Computed values

Calculations on the band of the scissor of CH2 bonded to C and N (mixed with the antisymmetric deformation of CH3 bonded to N; the higher in wavenumber of 2 such; 2 modes per cell) at the reacting site after the step O-H* + Hf(NEtMe)4 → O-Hf(NEtMe)3* + HNEtMe on amorphous SiO2 with 4.1 OH per nm² (1.5 nm² cell) with rev-vdW-DF2 (remark: not checked against measurements; one small patch, and a learned potential made the glass; the product may have lower forms) yield an infrared intensity (per cell, field normal to the surface) of 0.3 km/mol.
With PBEsol on HSE06 geometries, we obtain for the mean line of the regular N atoms inside the amorphous Si3N4 in a stack of SiO₂-on-Si₃N₄ structure (remark: one small model of the interface) a standard deviation over atoms of the initial-state N 1s shift of 0.38 eV.
Calculations on interstitial O in amorphous In-Ga-Zn oxide (In:Ga:Zn = 1:2:1) (charge -2, as an oxide ion, with O bonded to Ga at 1.88 Å, Ga at 1.90 Å, Ga at 1.91 Å) with r²SCAN (remark: a learned potential made the glass) yield a highest harmonic wavenumber of the defect's atoms, with the host held of 673 cm-1 and a Bader charge of that O of -1.32 e.
With LDA, we obtain for Ta/N co-substituted polar orthorhombic HfO₂, Ta at 6.25% of the cation sublattice and N at 3.12% of the anion sublattice (stress-free, one quasi-random Hf30Ta2O62N2 cell, single domain, axis 1 the long one and 3 along the polarization as counted from fluorite) (remark: not checked against measurements) an elastic constant C44 of 96 GPa, an elastic constant C55 of 101 GPa and an elastic constant C66 of 143 GPa.